At the LDA level, Ba2ZnV2O8 (P21/c) shows a calculated band gap E_g of 3.55 eV. At the PBE+D3 level, EuIr2Si2 (I4/mmm) shows a formation energy per atom of -1.02 eV per atom. According to G0W0@HSE06, Bi4Ge3O12 (I-43d) (on the r2SCAN structure) has a calculated band gap E_g of 5.99 eV. In the lab, Bi4Ge3O12 (I-43d) shows a band gap of 4.1 eV (eulytite, 298 K, approximate). According to PBEsol, NdVO4 (I41/amd) has a formation energy per atom of -3.04 eV per atom.